{"formula": "the aqueous oxidation of the Si-Sn bond of SiH2(OH)-SnH3 (a cluster model of SiGeSn) by H2O2", "case": "3 further explicit waters, etchant at 1 mol/L, multistep oxidation", "xc": "r2SCAN-D4/SMD//B3LYP-D4", "remark": "this method missed its lab check; in ωB97M-V/SMD it lies below a neighboring minimum, so is no barrier from that side", "ΔG(separated reactants → TS1) for Si-O formation with 2 H transfers at 25 °C [kJ/mol]": 48.7, "Gibbs energy ΔG at 25 °C of transition state 2 (2 hydrogen transfers) referenced to infinitely separated reactants [kJ/mol]": 48.5}
{"formula": "water attack on the SiN_x model cluster Si(NH2)2(OH)-NHSiH3 in the aqueous phase with rupture of the Si–N bond", "case": "neat H₂O, associative path, 6 added explicit H₂O", "xc": "r2SCAN-D4/SMD//B3LYP-D4", "remark": "this method missed its lab check; in ωB97M-V/SMD it lies below a neighboring minimum, so is no barrier from that side", "Gibbs free energy of the first transition state (Si-O bond formation) relative to the separated reactants at 25 °C [kJ/mol]": 36.5, "G(TS2) − G(separated reactants) for H transfer at 25 °C [kJ/mol]": 24.8, "ΔG(TS3, 2 H transfers) vs. separated reactants at 25 °C [kJ/mol]": 17.5, "Gibbs energy change from the isolated reactants to the fifth transition state (H transfer) at 25 °C [kJ/mol]": 1.7, "Gibbs free energy of TS6 (Si-N bond cleavage) relative to the separated reactants at 25 °C [kJ/mol]": -3.6}
{"formula": "the aqueous cleavage of the Si-Si bond of Si(SiH3)2F-SiH3 (a cluster model of silicon) by OH⁻ with N(CH3)4⁺", "case": "3 further explicit waters, etchant at 1 mol/L, its parts already together, associative path", "xc": "ωB97M-V/SMD//B3LYP-D4", "remark": "this method missed its lab check; in ωB97M-V/SMD it lies below a neighboring minimum, so is no barrier from that side; a structure keeps a stray imaginary mode", "ΔG at 25 °C from the separated reactants to the first transition state (Si–O bond formation with hydrogen transfer) [kJ/mol]": 13.4}
{"formula": "NH3-mediated Ta–O bond scission in the Ta2O5 model cluster TaO(OH)2-OTaO(OH)2 in water", "case": "plus 3 explicit H2O, etchant conc. 1 M, route beginning with attachment of the incoming group to the metal", "xc": "ωB97M-V/SMD//B3LYP-D4", "remark": "this method missed its lab check; includes the metal's uptake of water; the metal may hold too few waters; forms with a further bridge, which can be much lower, were left out", "ΔG at 25 °C from the separated reactants to the first transition state (Ta–N bond formation with hydrogen transfer) [kJ/mol]": -39.4, "ΔG_TS2 relative to the free reactants (Ta-O breaking, T = 25 °C) [kJ/mol]": -35.9}
{"formula": "HF-mediated Si–Ge bond scission in the SiGe model cluster SiH2(GeH3)-GeH3 in water", "case": "microsolvated with 1 extra H2O, 1 mol·L⁻¹ etchant, associative (via adduct)", "xc": "LC-ωPBE-D3(BJ)/SMD//B3LYP-D4", "remark": "this method missed its lab check; no saddle was found, so a constrained structure stands in for it; in ωB97M-V/SMD it lies below a neighboring minimum, so is no barrier from that side", "ΔG at 25 °C from the separated reactants to the first transition state (Si–F bond formation with hydrogen transfer) [kJ/mol]": 144.0}
{"formula": "aqueous-phase hydrolysis of the Si-O linkage by H3O⁺ in the Si(OSiH3)(OH)2-OSiH3 cluster representing SiO2", "case": "explicit solvation by 4 further H2O, 1 mol dm⁻³ etchant, by an associative mechanism", "xc": "LC-ωPBE-D3(BJ)/SMD//B3LYP-D4", "remark": "this method missed its lab check; in ωB97M-V/SMD it lies below a neighboring minimum, so is no barrier from that side; probably too high, as the hydronium must stay beside the bond", "Gibbs free energy of the first transition state (Si-O bond formation) relative to the separated reactants at 25 °C [kJ/mol]": 73.0, "G(TS2) − G(separated reactants) for H transfer at 25 °C [kJ/mol]": 71.5, "TS3 free energy relative to infinitely separated reactants (Si–O scission with 2 H transfers, T = 25 °C) [kJ/mol]": 78.6}
{"formula": "scission of the In-O linkage in In(OH)2(H2O)-OGa(OH)2(H2O), a cluster model for an oxide containing In, Ga, Zn or Sn such as IGZO or ITO, by HCl in water", "case": "via initial addition of the incoming ligand to the metal, 1 M etchant as a preformed complex, 3 added explicit waters", "xc": "ωB97M-V/C-PCM//B3LYP-D4", "remark": "this method missed its lab check; includes the metal's uptake of water; the metal may hold too few waters; forms with a further bridge, which can be much lower, were left out", "Gibbs free energy of the first transition state (In-Cl bond formation) relative to the separated reactants at 25 °C [kJ/mol]": -97.9, "free energy of the product complex with respect to the isolated reactants at 25 °C [kJ/mol]": -111.9}
{"formula": "cleavage of the Ge–O bond of GeF3–OSi(OH)3, a molecular model of germanium silicate, by HF together with H3O⁺ in water", "case": "associative mechanism, 3 additional explicit waters, preformed etchant complex at 1 mol/L", "xc": "LC-ωPBE-D3(BJ)/SMD//B3LYP-D4", "remark": "this method missed its lab check; no saddle was found, so a constrained structure stands in for it", "ΔG at 25 °C from the separated reactants to the first transition state (Ge–F bond formation with hydrogen transfer) [kJ/mol]": 32.2}